Computed values

Task: estimate the HSE06 hybrid DFT result for Sb2S3 (space group P21/m).
Answer: calculated band gap 1.47 eV
When Sb2S3 (Pnma) is measured, the band gap is 1.62 eV.

Task: estimate the DD-r2SCANH with spin-orbit coupling result for ordered InGa0.5Al0.5O3 (space group P-6m2).
Answer: calculated band gap 4.76 eV